Calculated properties

With rev-vdW-DF2, we obtain for MoO2I2* → MoO2I* + I* on Mo(321) precovered with 12.6 NH/nm² (1.11 nm² cell) a r(Mo···I) of the scissile bond in the transition structure of 3.95 Å, an imaginary frequency of the transition state (magnitude, rigid slab) of 76 1/cm, a q_Bader(ads) at the TS of -1.22 e and a zero-point vibrational energy correction to the forward reaction barrier of -0.02 eV.
Calculations on a C atom (in CH3Zn; bonded to 3 H and Zn) of reacted ZnMe2 (split into CH3Zn (on Ru) and CH3 (on Ru)) on (2×2)-O_hcp/Ru(0001) at θ_O = 0.25 (coverage 0.99 per nm²) with r²SCAN ΔSCF on r²SCAN+rVV10 geometries (remark: not checked against measurements; other products may be lower) yield a ΔBE(C 1s) + Φ(adsorbate-free surface), relative to C coordinated to 3 H and one Zn in gaseous ZnMe2 of -1.50 eV, an initial-state part of the C 1s shift (relative to C bonded to 3 H and Zn in gaseous ZnMe2, after adding the adsorbate-free surface's work function) of 0.57 eV and a final-state (screening) part of the C 1s shift (relative to C bonded to 3 H and Zn in gaseous ZnMe2, after adding the adsorbate-free surface's work function) of -2.07 eV.
With ωB97X-D3(BJ), we obtain for the formation of NiHBr(CO)3 from Ni(CO)3 and HBr by gas-phase oxidative addition a q_Hirshfeld(Ni) in the product of -0.01 e.
Calculations on the recoil ejection of AlCl from the surface of initially bare Al(111), then modified (added Cl: 3.6 per nm²) (kick along the outward normal to the group fragment of 1 Al and 1 Cl as a whole with ligands that it shared with its neighbours, which has 8 Al-Al and 1 Cl-Al bonds to the surface and whose Al lies 3.55 Å below the highest atom, 0.83 nm² cell at 0 K) with r²SCAN molecular dynamics (remark: this method missed its lab check on differences between elements' cohesive energies; the threshold for a recoil of one of its atoms alone could be quite different) yield an E_th for recoil ejection of 3.80 eV and a threshold recoil energy / frozen-atom removal energy of 1.05.
With r²SCAN ΔSCF, we obtain for the nearest metal to an H on metal at an O vacancy holding one H (charge -1; with two electrons trapped on metals) in InGaZnO4 (amorphous, low density, 5.53 g/cm³) (remark: not checked against measurements; a learned potential made the glass; without the cell's charged background, about 0.2 eV higher per unit of positive charge; some sites may ionize in a larger cell; some sites aren't minima in HSE06; some sites include a lasting rearrangement of the glass; most sites are probably less stable than at charge +1) a mean Ga 2p core-level binding-energy shift over 15 Ga sites (relative to the Ga mean in the defect-free film) of -0.03 eV, a lower end of the range of Ga 2p binding-energy shifts ΔE_b at 15 Ga sites (zero at the Ga mean of the film without defects) of -0.44 eV and a highest Ga 2p core-level shift among 15 Ga sites, relative to the mean Ga 2p binding energy of the defect-free film of 0.83 eV.
With B3LYP-D4/C-PCM, we obtain for the aqueous cleavage of the Al-O bond of [Al(OH)3-OSi(OH)3]⁻ (a cluster model of a silicate of Al) by HF with H3O⁺ (3 further explicit waters, etchant at 1 mol/L, its parts already together, a path on which the metal first binds the new group) (remark: this method missed its lab check; the metal has fewer neighbors than in many solids, so may react far more easily than its film; the metal may hold too few waters; ωB97M-V's barriers on metals are below measured ones; forms with a further bridge, which can be much lower, were left out) a Gibbs free energy increase at 25 °C between the two points that define the ωB97M-V barrier of 25.3 kJ/mol.
With rev-vdW-DF2, we obtain for the band of the bend of OH bonded to Ru and Si (mixed with the bend of OH bonded to Si; one mode per cell) at the reacting site before the step O-H* + O-Ru(EtCp)* → (O)2Ru* + EtCpH (earlier: Ru(EtCp)(dmpd) binds at O-H and loses dmpd as Hdmpd; dmpd = 2,4-dimethylpentadienyl) on amorphous SiO2 surface with 4.1 OH groups per nm² (1.5 nm² cell) (remark: such values missed their lab check in r2SCAN+rVV10; one small patch, and a learned potential made the glass) a harmonic frequency of 1080 1/cm.
With r²SCAN with a full core hole, we obtain for an O atom (neighbours Ga at 1.87 Å (which has 4 O), Zn at 1.94 Å (4 O), In at 2.13 Å (5 O); 2.86 Å from the defect) at an O vacancy (charge +2; the missing O was bonded to 1 In and 2 Zn; nearest metals Zn at 1.9 Å, Zn at 2.2 Å, Zn at 2.6 Å, In at 3.0 Å and In at 3.4 Å) in In-Ga-Zn oxide (amorphous, 1:1:4 metal atomic ratio) (1 eV broadening, energy scale calibrated to ZnO's measured peak) (remark: not checked against measurements; a learned potential made the glass) an O K-edge absorption cross section at the 1st of 3 peaks of 1.00 Mb, a peak absorption cross section at the oxygen K edge (2nd peak out of 3) of 0.80 Mb and an absolute height of the 3rd of 3 oxygen K-edge absorption peaks of 0.47 Mb.
With DFT-PBEsol, we obtain for the band of the symmetric Al-O stretch of OH bonded to two Al (one mode per cell) on amorphous Al2O3 surface with 7.2 OH groups per nm² (1.1 nm² cell) (remark: not checked against measurements; one small patch, and a learned potential made the glass; less sure, as it couples to atoms that were held) an absolute IR intensity A per cell (E-field perpendicular to the surface) of 12 km/mol.
With hybrid DFT (HSE06), we obtain for a La dopant on a Hf site next to a Ga dopant on a Hf site in ordered Hf0.5Zr0.5O2 [Pc] (polar orthorhombic phase, Hf and Zr in alternate (001) planes, charge -1, spin 1/2, about C1 symmetry, nucleus: Zr with 7 O at 2.05 to 2.32 Å, 2.15 Å from the atom with the most spin) (remark: this charge is never the stable one; the isotropic part lacks core polarization) an axial hyperfine parameter b of ⁹¹Zr (defined by A∥ = a + 2b) of -3.82 MHz.
With DFT (r2SCAN), we obtain for an O atom (bonded to 2 Ga and 2 Zn; 3.32 Å from the defect) at interstitial H (charge -1; as a hydroxyl; nearest metals Ga at 2.3 Å, Zn at 2.4 Å, Ga at 2.6 Å, Ga at 2.7 Å and Zn at 2.8 Å) in a-GaZnO (Ga:Zn = 1:2) (remark: such values missed their lab check; a learned potential made the glass; it may ionize in a larger cell; metals trap two of the electrons, and in HSE06 such forms are almost never as stable as charge +1) a C_Q (e²qQ/h) of ¹⁷O of -2.27 MHz and a η_Q of 0.82.
Calculations on Si2Cl6 on the N(CH3)2-modified TaSi2(10-12) slab (silicon termination, initial N(CH3)2 surface density 2.6 per nm²) (1.53 nm² cell) with rev-vdW-DF2 (remark: this method missed its lab check on clean surfaces) yield an E_ads (negative if bound) of -0.69 eV and a change in adsorption energy relative to the clean surface (positive = weaker binding) of -0.17 eV.
With r²SCAN + transition-state theory, we obtain for amorphous indium gallium zinc oxide (In:Ga:Zn = 2:1:3 in atomic ratio) with interstitial hydrogen (162-atom sample no. 7) (remark: a learned potential made the glass; the activation energy is too high, to judge by measurements) a log10(D [cm²/s]) (q = +1, T = 100 °C) of -17.0, a log10(D [cm²/s]) (q = +1, T = 200 °C) of -13.8 and a log10(D [cm²/s]) (q = +1, T = 300 °C) of -11.7.
With PBEsol on r²SCAN geometries, we obtain for interstitial Re in amorphous Ru46W28N26 (relaxed from the largest voids, mean over sites) (remark: the same calculation in r2SCAN missed its lab check; a learned potential made the glass; an estimate, as the glass settled further at some sites; single hops understate the barrier to diffusion) an E_sol(TS) of the lowest-barrier hop, ref. bulk Re of 2.35 eV.
Calculations on a Ge dopant on an Al site in cubic AlAs (net spin 0 μB at charge +1 and 1 μB at charge 0) with hybrid DFT (HSE06) (remark: from an extrapolated curve; such barriers missed their lab check, and real ones can be far lower) yield a height of the crossing point above the initial-state minimum in the configuration coordinate diagram, electron capture at q = +1 of 0.00 eV.
With ωB97M-V/C-PCM//B3LYP-D4, we obtain for Al–O bond cleavage in AlF2(H2O)-OAl(OH)2(H2O) (a cluster model of Al2O3) by HF2⁻ in aqueous solution (3 further explicit waters, etchant at 1 mol/L, a path on which the metal first binds the new group) (remark: this method missed its lab check; the metal has fewer neighbors than in many solids, so may react far more easily than its film; the metal may hold too few waters; ωB97M-V's barriers on metals are below measured ones; forms with a further bridge, which can be much lower, were left out) a ΔG‡ at 25 °C (maximum rise in G from the reactants or any prior minimum) of 35.1 kJ/mol and a log10 of the per-bond transition state theory rate in s⁻¹ at 25 °C in 1 M etchant of 6.7.
Calculations on a native C interstitial next to a substitutional Mg dopant in C [Fd-3m] (charge -1, spin 1/2, about Cs symmetry, nucleus: C with 3 C at 1.34 to 1.41 Å, part of the defect and with the most spin) with hybrid DFT (HSE06) yield a ¹³C hyperfine A-tensor eigenvalue closest to zero of 5.67 MHz, an A(¹³C) principal value (second largest in magnitude) of 7.69 MHz, a largest-magnitude principal value of the ¹³C hyperfine tensor of 246 MHz and a core-polarization contribution to the ¹³C isotropic hyperfine coupling constant of -95.0 MHz.
With G₀W₀@r²SCAN + r²SCAN relaxation energies, we obtain for Si on Se's site in MgZn3Se4 [P-43m] (an ordered alloy) (remark: a charge may not be stable; the host's gap may be too narrow; not converged with the cell's size; not checked against measurements) a (2+/+) level relative to the valence band maximum of 1.03 eV and a (-/2-) level relative to the valence band maximum of 2.83 eV.
With r²SCAN+rVV10, we obtain for polar orthorhombic (Pca21) Hf0.75Zr0.25O2 with La on 6.25% of the cation sites and compensating vacancies on 1.56% of the O sites (stress-free, one quasi-random Hf23Zr7La2O63 cell, uniform polarization reversal through the tetragonal structure) (remark: this method missed its lab check; the tetragonal structure is distorted; real films switch at far lower fields) a forward intrinsic coercive field (maximum-slope estimate from the switching path) of 17.8 MV/cm and an ideal coercive field from the steepest point of the switching energy profile, backward of 8.7 MV/cm.
With r²SCAN+rVV10 on r²SCAN geometries, we obtain for interstitial Hf in amorphous InGaZnO4 (Fermi level at mid-gap) (remark: not checked against measurements; a learned potential made the glass; the cell was lower at charge +3, which isn't counted) an equilibrium charge state of 4 e.
Calculations on InGaZnO4 (R3m) with Pb on 11.1% of the In sites (1.4×10²¹ cm⁻³) (crystal with Ga and Zn in separate layers, periodic array of neutral dopants, at the undoped r2SCAN lattice, no spin-orbit coupling) with DFT (r2SCAN) (remark: not checked against measurements; its carriers are neither clearly free nor bound) yield a computed mean position of the majority-spin Pb s level in the band gap with respect to the valence band top of 1.46 eV, a computed minimum energy of the majority-spin Pb s impurity band in the band gap, measured from the valence-band edge of 1.35 eV, a computed highest energy of the majority-spin Pb s-like gap state above the top of the valence band of 1.53 eV, a fractional occupation of the majority-spin Pb s level within the gap of 96 % and a Pb site projection of the spin-majority Pb s-derived gap state of 34 %.
Calculations on (Y, Al) co-substituted perovskite BaTiO3 (4 Y on Ba sites and 4 Al on Ti sites per 8 formula units) (one quasi-random cell, stress-free) with DFT-PBEsol (remark: not checked against measurements) yield a ΔE vs. 0.5 BaTiO3 (perovskite) + 0.5 YAlO3 (perovskite) of 416.3 meV per formula unit.
Calculations on a surface W atom (bonded to 10 W, and to Br of the adsorbate; level with the adsorbate-free surface's top heavy atom; one of 4 alike) beside reacted TiBr4 (split into Br2Ti (on W) and 2 × Br (on W)) on adsorbate-free W (110) facet (coverage 0.88 per nm²) with r²SCAN ΔSCF on r²SCAN+rVV10 geometries (remark: its lab check passed, but had no case like this; other products may be lower) yield a W 4f7/2 core-level binding energy relative to E_F (calibrated against one experimental peak) of 31.19 eV, a ΔBE(W 4f7/2) vs. the substrate peak of -0.20 eV, a W 4f7/2 BE shift from the substrate line (initial-state part only) of -0.06 eV and a final-state (screening) contribution to the W 4f7/2 binding energy shift from the substrate line of -0.14 eV.
With r²SCAN ΔSCF on r²SCAN+rVV10 geometries, we obtain for a surface O atom (bonded to 2 Hf, and to Mo of the adsorbate; 0.3 Å below the adsorbate-free surface's top heavy atom) beside intact adsorbed MoO2Cl2 on hydroxylated monoclinic HfO2(001), with 7.6 bridging OH per nm² (coverage 0.95 per nm²) (remark: its lab check passed, but had no case like this) an O 1s binding energy (referenced to the vacuum level of the adsorbate-free surface, calibrated to one measured line) of 535.98 eV, a ΔBE(O 1s) vs. the substrate peak of 0.67 eV, an O 1s BE shift from the substrate line (initial-state part only) of 0.70 eV and a final-state (screening) contribution to the O 1s binding energy shift from the substrate line of -0.03 eV.
With hybrid DFT (HSE06), we obtain for interstitial Pt in wurtzite GaN [P63mc] (charge +1, spin 1/2, about C1 symmetry, nucleus: Ga with 4 N at 1.90 to 1.95 Å, 3.6 Å from the atom with the most spin) (remark: the isotropic part lacks core polarization) a principal value of A(⁶⁹Ga) closest to zero of -27.0 MHz, a ⁶⁹Ga A-tensor eigenvalue of intermediate magnitude of -30.9 MHz and a gallium-69 hyperfine parameter along the principal axis of strongest coupling of -32.4 MHz.
Calculations on the aqueous conversion of [Y(C6H4O2)2(H2O)4]⁻ (dodecahedral, singlet, ligand bound by 4 phenolic O) to [Y(C6H4O2)2(H2O)3]⁻ (pentagonal bipyramidal, singlet, ligand bound by 4 phenolic O) (balanced by liquid water; ligand, in any protonation state: catecholate) with ωB97M-V/SMD//B3LYP-D4 with 12 explicit outer waters and a learned potential's vibrations (remark: not checked against measurements; unsure by about 10 kJ/mol) yield a standard-state Gibbs free energy change (25 °C) of 8.0 kJ/mol.
Calculations on the gas-phase proton-transfer reaction SiH(CH3)3 + CH3SH → Si(CH3)3(SCH3) + H2 with PBE0-D3(BJ)//ωB97X-D3(BJ) yield a ΔH_r(T = 298 K) of -55.5 kJ/mol.
With r²SCAN on HSE06 geometries, we obtain for a Hf dopant on an Y site next to an Al dopant on an Y site in C-type Y2O3 (charge 0, spin 1/2, on the Y site with 6 O at a mean 2.28 Å and the Y site with 6 O at a mean 2.28 Å, about C1 symmetry, nucleus: Y with 6 O at 2.24 to 2.38 Å, 3.79 Å from the atom with the most spin) (remark: hardly checked against measurements for such a metal; the orbital term is left out, and may be large; the isotropic part lacks core polarization) an isotropic hyperfine constant a of yttrium-89 of -14.1 MHz and an axial component b of the ⁸⁹Y hyperfine tensor (where A∥ = a + 2b) of -2.40 MHz.
With r²SCAN-D4/SMD//B3LYP-D4 with no outer waters, we obtain for the aqueous conversion of [ScF3(OH)(H2O)2]⁻ (distorted octahedral, singlet) to [ScF3(OH)(H2O)]⁻ (trigonal bipyramidal, singlet) (balanced by liquid water) (remark: not checked against measurements) a standard-state Gibbs free energy change (25 °C) of 6.3 kJ/mol.
Calculations on a Se dopant on an O site in normal spinel Al2MgO4 with DFT (r2SCAN) yield a shortest Se–O bond length, q = +4 of 1.84 Å, a magnitude of the Se displacement from its lattice site for defect charge +4 of 1.24 Å, a shortest Se–Al bond length, q = +1 of 2.38 Å and a magnitude of the Se displacement from its lattice site for defect charge +1 of 0.58 Å.
With LAK on r²SCAN geometries, we obtain for a Zn atom (bonded to 4 O; 3.88 Å from the defect) at an O vacancy holding one H (charge +1; as H on metal; the missing O was bonded to 1 Ga and 2 Zn; nearest metals Ga at 1.7 Å, Zn at 1.9 Å, Zn at 2.1 Å, Ga at 3.2 Å and Zn at 3.2 Å) in a-GaZnO (Ga:Zn = 1:5) (remark: such values missed their lab check; a learned potential made the glass; the sign means little, as η is near 1) a ⁶⁷Zn C_Q of 18.3 MHz.
With B3LYP-D4/C-PCM, we obtain for the attack of aqueous OH⁻, accompanied by N(CH3)4⁺, that breaks the Ge–Ge bond of the Ge cluster model GeH(GeH3)(OH)-GeH3 (3 further explicit waters, etchant at 1 mol/L, its parts already together, associative path) (remark: this method missed its lab check; ωB97M-V's barriers for Ge and SiGe are far above those from measured etch rates) a Gibbs free energy increase at 25 °C between the two points that define the ωB97M-V barrier of 74.3 kJ/mol.